According to HSE06, V_{Hg}^0 in HgAg2GeS2Te2 [Fmm2, #42] (periodic cell with 32 atoms) has a density of states within about 0.4 eV of the Fermi energy of 0.230 states/eV per atom.